First-principles data

DFT-PBEsol predicts that Sn2InPd3 (#194) (remark: doubtful) has an energy relative to the P6/mmm order with 60% unlike pairs of 48.53 meV/atom.